Compound; Symmetry; Case; Functional; Remark; Surface formation energy [J/m2]; experiment
intermetallic Cu3Al(100); Pmmn; 8.5 Å film; PBE+D4; doubtful: it includes the strain energy of another functional's geometry; 1.91; -
reidite (zirconium silicate); -; (001) surface plane, 10.6 Å film; DFT-PBE; -; 0.84; -
Al2PAs(11-20); P3m1; 5.9 Å film; PBE+D3(BJ); doubtful: it includes the strain energy of another functional's geometry; 0.99; -
barium zinc arsenide BaZn2As2; Pnma; (010) surface plane, 4.2 Å film; PET-OMat-S (machine-learned potential); -; 0.48; -
SrBaNF(11-20); R3m; 3.8 Å film; SevenNet-l3i5 (machine-learned potential); -; 0.40; -
zirconium tantalum carbide ZrTaC2; P4/mmm; (110) surface plane, 6.9 Å film; PET-OMat-S (machine-learned potential); -; 1.40; -
intermetallic KHg2(100); Imma; 5.1 Å film; DFT-PBEsol; -; 0.31; -
AlGa2PAs2; Imm2; (100) surface, 8.0 Å film; DFT-r2SCAN; doubtful: it includes the strain energy of another functional's geometry; 0.81; -
intermetallic WNi(110); P4/mmm; 7.5 Å film; DFT-PBE; doubtful: it includes the strain energy of another functional's geometry; 2.72; -
α-Ti; P63/mmc; (0001) surface, 11.5 Å film; PW91; doubtful: it includes the strain energy of another functional's geometry; 2.08; Ti (P63/mmc): mean surface energy = 1.7 J/m²
strontium indium aluminum antimonide SrInAl2Sb; P3m1; (11-20) surface plane, 9.0 Å film; DFT-PBEsol; -; 0.54; -
ruthenium cobalt silicide RuCoSi2; P4/mmm; (110) surface plane, 4.1 Å film; SevenNet-0 (machine-learned potential); -; 1.01; -
intermetallic Ti2CoCu(010); P2_1/m; 7.5 Å film; PET-OMat-S (machine-learned potential); -; 2.06; -
intermetallic TaW5(100); P2/m; 8.2 Å film; optB88-vdW; doubtful: it includes the strain energy of another functional's geometry; 3.96; -
molybdenum cobalt nickel silicide MoCoNiSi6; I4mm; (100) surface plane, 5.5 Å film; MACE-MPA-0 (machine-learned potential); doubtful: the cell's symmetry or starting geometry may have kept it from a lower structure; 1.49; -
AgInSe2; P4/nmm; (100) surface, 3.9 Å film; DFT-r2SCAN; -; 0.12; -